With HISS, we obtain for missing O atom with S added, near the boundary of amorphous HfO₂ on amorphous In₂O₃ (a-In₂O₃ side of interface 1, d = 2.4 Å) (remark: one site in one model; one charge is only metastable; the glass itself may hold the carrier; the passivant doesn't stay bonded at the defect; a nearby site is lower; a lower state of another sort isn't counted; includes a wider rearrangement of the stack; the same calculation in HSE06 missed its lab check) a (+6/+5) charge transition level above the VBM of amorphous In₂O₃ of 3.60 eV. Calculations on the recoil ejection of MoCl from the surface of monolayer MoS₂ with Cl substituting for S at 2.9 per nm² (MoCl (bridging ligands included) kicked normal to and out of the surface, 4 Mo-S, 1 Mo-Cl and 2 Cl-Mo bonds to the surface, Mo lying 1.90 Å below the top atom, 1.40 nm² lateral cell, 0 K) with r2SCAN yield a mean Mo-S bond length between it and the substrate before the kick of 2.38 Å, a d(Mo–Cl) for the bond to the surface before the kick of 2.63 Å, a mean Cl-Mo bond length between it and the substrate before the kick of 2.54 Å, a r(Mo–Cl) within the group, before the kick of 2.60 Å, an initial net Bader charge of the group of 0.57 e and a pre-kick Bader charge of the kicked Mo of 1.08 e. With r²SCAN+rVV10, we obtain for the band of the rock of CH3 bonded to C (the 3rd highest in wavenumber of 4 such; 2 modes per cell) at the reacting site after the step ZnEt2 → ZnEt* + Et* on bare Ru(0001) surface (1.0 nm² per periodic cell) (remark: the product may have lower forms) a relative weight of the specified vibration in the band of 67 %. With CCSD(T)//ωB97X-D3(BJ), we obtain for the gas-phase dissociative ionization e⁻ + InCl3(NCMe) → InCl3⁺ + MeCN + 2 e⁻ (NCMe: acetonitrile) (remark: not checked against measurements) a minimum energy thermochemically required for the reaction at 0 K of 12.06 eV. With HSE06, we obtain for substitutional In on the P site near the interface of In₀.₅Ga₀.₅As grown pseudomorphically on InP(001) (in InP, 2.1 Å from interface 1, bonded to 4 In atoms) (remark: one site in one model; this method missed its lab check) an A_iso(115In) of the atom with the highest spin population, q = +1 of -147.9 MHz. With spin-polarized r²SCAN+rVV10 on geometries relaxed without spin, we obtain for a shorted capacitor of polar (Pca21) HfO2 (001) between Ti-ended TiN(111) electrodes (8 cation planes thick, rock-salt TiN strained to fit the film, abrupt single-domain model, polarization counted from cubic fluorite, with 1/2 O added for each outermost cation at its top interface) (remark: not checked against measurements) an areal energy difference ΔE/A (polarised up minus polarised down) of 0.05 J/m². Calculations on interstitial hydrogen close to the interface of SiO₂ with the (112̄0) face of 4H-SiC (1.5 Å into 4H-SiC from interface 1, bonded to 1 C + 1 Si at charge +1 and to 2 Si at charge -1) with HSE06 (remark: one site in one model) yield a total spin moment in charge state +1 of 0.00 Bohr magnetons, a minimum bond length at the H atom (H–C bond), charge state +1 of 1.084 Å and an atomic charge of H in the intrinsic atomic orbital basis, charge state +1 of 0.11 e. Calculations on the reaction Ir(cod)(Cp)* → Ir(cyclo[CCHCHCHCH])(cod)* + H* on Ir(111) precovered with 7.4 O per nm² (1.61 nm² cell, cod: 1,5-cyclooctadiene) with harmonic transition-state theory on rev-vdW-DF2 (remark: this method missed its lab check on clean surfaces' barriers; the barrier may be too high, as the path starts above the reactants' lowest state; may be too fast, as any rise to the separated fragments isn't counted) yield a base-10 logarithm of the forward reaction rate constant in s⁻¹ at 200 °C of 5.5, a base-10 logarithm of the forward reaction rate constant in s⁻¹ at 300 °C of 6.9 and a base-10 logarithm of the forward reaction rate constant in s⁻¹ at 400 °C of 7.8. Calculations on an O atom (bonded to 2 In and 1 Ga; 3.10 Å from the defect) at an O vacancy holding one H (charge +1; as H on metal; the missing O was bonded to 2 In and 2 Ga; nearest metals Ga at 1.9 Å, In at 2.3 Å, Ga at 2.5 Å, In at 2.8 Å and Ga at 3.6 Å) in amorphous indium gallium zinc oxide with an atomic ratio of In:Ga:Zn = 2:3:1 with r2SCAN (remark: such values missed their lab check; a learned potential made the glass) yield an oxygen-17 quadrupolar coupling C_Q of 4.81 MHz and an EFG asymmetry parameter η of 0.69. Calculations on Au substituting for Ru in amorphous Ru₄₆W₂₈N₂₆ (site average) with RPBE on r²SCAN geometries (remark: not checked against measurements; a learned potential made the glass; only 1 site gave a value; sites were chosen for an easy hop of the host's atom) yield a binding energy of the solute–V_Ru pair at neighbouring sites (positive = bound) of 0.59 eV and an E_m into a neighbouring V_Ru of 0.32 eV. With HSE06, we obtain for the Mg_B-C_N complex in cubic boron nitride (charge -1, spin 1/2, about C3v symmetry, nucleus: N with 4 B at 1.55 to 1.58 Å, 2.6 Å from the atom with the most spin, mean of 6 alike) a smallest-magnitude principal value of the ¹⁴N hyperfine tensor of 0.61 MHz, a nitrogen-14 hyperfine interaction tensor eigenvalue with the middle absolute value of 0.72 MHz, a principal ¹⁴N hyperfine coupling constant of largest magnitude of 1.86 MHz and a core-polarization contribution to the ¹⁴N isotropic hyperfine coupling constant of -0.23 MHz. With r2SCAN, we obtain for an O atom (bonded to 1 Ga and 2 Zn; 2.60 Å from the defect) at interstitial H (charge -1; as a hydroxyl; nearest metals Zn at 2.4 Å, Zn at 2.5 Å, Ga at 2.6 Å, Ga at 2.7 Å and Zn at 2.7 Å) in amorphous gallium-zinc oxide (1:1 Ga:Zn) (remark: such values missed their lab check; a learned potential made the glass; metals trap two of the electrons; includes a lasting rearrangement of the glass; the sign means little, as η is near 1) an oxygen-17 quadrupolar coupling C_Q of -4.19 MHz and an EFG asymmetry parameter η of 0.92. Calculations on a free-standing [110] NW (diameter 0.44 nm) of Ru₂Al₃ in I4/mmm (5-atom Al₃Ru₂ repeat unit, axial transport at 300 K) with RPBE on rescaled r²SCAN geometries (remark: not checked against measurements; functionals differ widely on its moments; its moments gain little, and may vanish with more k-points) yield a Sharvin conductance of 1.40 G₀, a G_ballistic/A of 0.679 ×10¹⁵ S/m², a ballistic conductance per area normalized to the bulk value of 1.35, a conductivity relative to bulk at the same constant relaxation time of 0.727 and a percentage of ballistic conductance carried by majority-spin electrons of 40 %. Calculations on an O vacancy with added NH near the interface of orthorhombic HfO2(100) on amorphous SiO2 (0.3 Å into the orthorhombic HfO2 from interface 1) with HSE06 (remark: one site in one model; the passivant doesn't stay bonded at the defect; its depth differs with its charge; this method missed its lab check) yield an A_iso(14N) of the atom with the highest spin population, q = +3 of 30.6 MHz. Calculations on F_O in disilicon dinitride oxide in Cmc2₁ (total magnetization (μB): 1 for q = 0, 0 for q = -1, metastable minimum for q = 0) with DD-r²SCAN (remark: one charge is never the lowest (negative U); it has rearranged away from the named sites; such values missed their lab check) yield a Franck–Condon relaxation energy in charge state 0 after a vertical transition from charge state -1 of 2.43 eV and a Franck–Condon relaxation energy in charge state -1 after a vertical transition from charge state 0 of 3.31 eV. Calculations on perovskite BaTiO₃ with 2 K for Ba and 2 Ta for Ti per 8 formula units (stress-free SQS, one configuration, sp. gr. Cm, pseudocubic c ≥ b ≥ a) with r²SCAN+rVV10 (remark: this method missed its lab check; the cell is polar, so this may be a frozen ferroelectric's response) yield a soft-mode wavenumber along a of 162 cm-1, a frequency of the soft mode polarized along b of 162 cm-1, a soft phonon frequency for polarization along c of 98 cm-1, a fraction of the a-axis ionic permittivity due to the soft mode of 0.12, a soft-mode fraction of the ionic dielectric constant along b of 0.12 and a fraction of the c-axis ionic permittivity due to the soft mode of 0.13. With harmonic transition-state theory on r²SCAN+rVV10//rev-vdW-DF2, we obtain for the reaction cyclo[CH2CH2CH2CHCHCH]* → chd* + H* on Al/Ru-terminated RuAl(110) (chd: 1,3-cyclohexadiene) (remark: the same calculation in rev-vdW-DF2 missed its lab check on barriers; the slab's lower magnetic state isn't used) a base-10 logarithm of the forward reaction rate constant in s⁻¹ at 200 °C of 11.6, a base-10 logarithm of the forward reaction rate constant in s⁻¹ at 300 °C of 11.9, a base-10 logarithm of the forward reaction rate constant in s⁻¹ at 400 °C of 12.1 and a log10 of the reverse rate constant in s⁻¹ at 300 °C, per site at unit coverages of 7.4. With r²SCAN+rVV10, we obtain for the reaction O-H* + O-SiH(NMe2)2* → (O)2SiH(NMe2)* + HNMe2 (later ligand exchange; following O-H* + SiH(NMe2)3 → O-SiH(NMe2)2* + HNMe2; the grafted Si is bonded to one O of the surface) on OH- and H-passivated Si(100)-2×1 with one of each per dimer, lined up on opposite sides of the dimer row (A_cell = 1.18 nm²) (remark: not checked against measurements; may be largely strain) an energy of reaction including desorption of the gaseous product of 0.38 eV, a reaction energy with the products still adsorbed of 0.04 eV and a desorption energy E_des of the gaseous product of 0.34 eV. Calculations on the reaction Al(Me-amd)(CH3)* → Al(CH3)* + Me-amd* on Al-terminated Ni2Al3(10-11) (Me-amd: N,N'-dimethylacetamidinate) with rev-vdW-DF2 yield a stretched Al-N bond length in the TS geometry (bond breaking) of 2.65 Å, a modulus of the imaginary harmonic frequency of the transition structure on a rigid slab of 100 cm-1 and a change in forward activation energy on including zero-point energy of 0.01 eV. Calculations on the reaction Se-Se + H2 → Se-H + H-Se of one molecule with one Se-Se bond in non-crystalline GeSe₂ (at one 2.41 Å bond picked for a low transition state, with the attacked Se bonded to 1 Ge and 1 Se, and the leaving Se to 1 Se and 1 Ge at an angle of 96° to the bond) with r²SCAN+rVV10 (remark: this method missed its lab check on reaction energies; a learned potential made the glass; other bonds change too) yield a ΔE_r with respect to the isolated gas molecule and the empty glass host (exothermic if < 0) of -0.02 eV. With TASK, we obtain for a V_S–F complex near the a-SiO₂/1L-MoS₂ interface (1.5 Å from interface 1, on the MoS₂ monolayer side) (remark: one site in one model; the same calculation in HSE06 missed its lab check) an energy separation from the monolayer MoS₂ VBM up to the (+1/0) transition level of 1.08 eV. With transition-state theory on r²SCAN+rVV10 with PBEsol's prefactor, we obtain for a single Co adatom at a close-packed step of Nb(110) (remark: this method missed its lab check on barriers; functionals disagree on its spin; the slab's magnetism may be an artefact) a terrace hopping rate per path at 25 °C of 5.9e+06 s⁻¹, a terrace hopping rate per path at 100 °C of 7.7e+07 s⁻¹, a terrace hopping rate per path at 250 °C of 1.4e+09 s⁻¹ and a terrace hopping rate per path at 400 °C of 7.2e+09 s⁻¹. Calculations on Te-substituted InN (P63mc, N-site dopant fraction 6.25%, dopant concentration 2.0×10²¹ cm⁻³) (non-SOC calculation, ordered array of neutral impurities, host at its undoped r2SCAN lattice constants) with LAK on r²SCAN geometries (remark: not checked against measurements) yield an electron–dopant scattering potential (rms matrix element × cell volume) for states 0.55 Å⁻¹ apart and 1.44 eV from the band edge of 74 eV Å³. Calculations on an O atom (bonded to 3 In and 1 Ga; 3.24 Å from the defect) at an O vacancy (charge 0; the missing O was bonded to 2 In and 2 Ga; nearest metals Ga at 1.7 Å, In at 2.3 Å, Ga at 2.4 Å, In at 2.5 Å and Ga at 3.5 Å) in amorphous In-Ga oxide (In:Ga = 3:1) with r2SCAN (remark: such values missed their lab check; a learned potential made the glass; the structure isn't a minimum in HSE06; it may ionize in a larger cell) yield an oxygen-17 quadrupolar coupling C_Q of -3.33 MHz and an EFG asymmetry parameter η of 0.59.